Simulation summary

Fe2OsAs6 [No. 58], element: Fe by r2SCAN+U+V => mean Hubbard parameter U from r2SCAN linear-response calculations 7.49 eV, metal–ligand ⟨V⟩ (LR, r2SCAN) 0.47 eV
MoF3 [No. 167], element: Mo by r2SCAN+U+V => mean Hubbard parameter U from r2SCAN linear-response calculations 3.94 eV, metal–ligand ⟨V⟩ (LR, r2SCAN) 1.20 eV
Mn2TaAs2F3 [No. 8], element: Mn by r2SCAN+U+V => mean Hubbard parameter U from r2SCAN linear-response calculations 5.08 eV, metal–ligand ⟨V⟩ (LR, r2SCAN) 0.32 eV
NiMnI2 [No. 156], element: Mn by r2SCAN+U+V => mean Hubbard parameter U from r2SCAN linear-response calculations 3.60 eV, metal–ligand ⟨V⟩ (LR, r2SCAN) -0.01 eV
Sc2Te3 [No. 70], element: Sc by r2SCAN+U+V => mean Hubbard parameter U from r2SCAN linear-response calculations 4.22 eV, metal–ligand ⟨V⟩ (LR, r2SCAN) 0.25 eV
MnS [No. 194], element: Mn by r2SCAN+U+V => mean Hubbard parameter U from r2SCAN linear-response calculations 5.22 eV, metal–ligand ⟨V⟩ (LR, r2SCAN) 0.27 eV
Fe2CrO3F3 [R-3], element: Fe by r2SCAN+U+V => mean Hubbard parameter U from r2SCAN linear-response calculations 5.09 eV, metal–ligand ⟨V⟩ (LR, r2SCAN) 0.91 eV
perovskite RbCuF3 [No. 140], element: Cu by r2SCAN+U+V => mean Hubbard parameter U from r2SCAN linear-response calculations 6.57 eV, metal–ligand ⟨V⟩ (LR, r2SCAN) 1.11 eV
goethite (FeO(OH)) [Pnma] by r2SCAN+U+V => mean Hubbard parameter U from r2SCAN linear-response calculations 5.22 eV, metal–ligand ⟨V⟩ (LR, r2SCAN) 0.91 eV
CoF3 [C2/c], element: Co by r2SCAN+U+V => mean Hubbard parameter U from r2SCAN linear-response calculations 5.69 eV, metal–ligand ⟨V⟩ (LR, r2SCAN) 1.26 eV
CdCl2-type NiCl2 [No. 166], element: Ni by r2SCAN+U+V => mean Hubbard parameter U from r2SCAN linear-response calculations 5.09 eV, metal–ligand ⟨V⟩ (LR, r2SCAN) 0.02 eV
RbFeO2 [I-42d], element: Fe by r2SCAN+U+V => mean Hubbard parameter U from r2SCAN linear-response calculations 5.80 eV, metal–ligand ⟨V⟩ (LR, r2SCAN) 1.63 eV
KSrCoF6 [No. 12], element: Co by r2SCAN+U+V => mean Hubbard parameter U from r2SCAN linear-response calculations 6.32 eV, metal–ligand ⟨V⟩ (LR, r2SCAN) 1.75 eV
CsMnI3 [No. 194] by r2SCAN+U+V => mean Hubbard parameter U from r2SCAN linear-response calculations 3.44 eV, metal–ligand ⟨V⟩ (LR, r2SCAN) -0.36 eV
Cs2V2HF5 [No. 38], element: V by r2SCAN+U+V => mean Hubbard parameter U from r2SCAN linear-response calculations 5.45 eV, metal–ligand ⟨V⟩ (LR, r2SCAN) 1.08 eV
Tl2NiCoCl6 [No. 123], element: Co by r2SCAN+U+V => mean Hubbard parameter U from r2SCAN linear-response calculations 6.20 eV, metal–ligand ⟨V⟩ (LR, r2SCAN) 0.34 eV
MnCl2 [No. 2], element: Mn by r2SCAN+U+V => mean Hubbard parameter U from r2SCAN linear-response calculations 4.40 eV, metal–ligand ⟨V⟩ (LR, r2SCAN) 0.09 eV
Cs2MgMnF6 [No. 123], element: Mn by r2SCAN+U+V => mean Hubbard parameter U from r2SCAN linear-response calculations 4.66 eV, metal–ligand ⟨V⟩ (LR, r2SCAN) 1.61 eV
NiMnS2 [No. 186], element: Ni by r2SCAN+U+V => mean Hubbard parameter U from r2SCAN linear-response calculations 5.62 eV, metal–ligand ⟨V⟩ (LR, r2SCAN) 0.30 eV
CoMnSi2N4 [P2221], element: Mn by r2SCAN+U+V => mean Hubbard parameter U from r2SCAN linear-response calculations 6.45 eV, metal–ligand ⟨V⟩ (LR, r2SCAN) 0.68 eV
LiVN2F4 [No. 82], element: V by r2SCAN+U+V => mean Hubbard parameter U from r2SCAN linear-response calculations 6.29 eV, metal–ligand ⟨V⟩ (LR, r2SCAN) 1.83 eV
KMn2ScS4 [P-3m1], element: Mn by r2SCAN+U+V => mean Hubbard parameter U from r2SCAN linear-response calculations 5.48 eV, metal–ligand ⟨V⟩ (LR, r2SCAN) 0.39 eV
RbFeF3 [No. 65], element: Fe by r2SCAN+U+V => mean Hubbard parameter U from r2SCAN linear-response calculations 5.96 eV, metal–ligand ⟨V⟩ (LR, r2SCAN) 1.42 eV
Li4Fe3WO8 [No. 5], element: Fe by r2SCAN+U+V => mean Hubbard parameter U from r2SCAN linear-response calculations 6.20 eV, metal–ligand ⟨V⟩ (LR, r2SCAN) 0.67 eV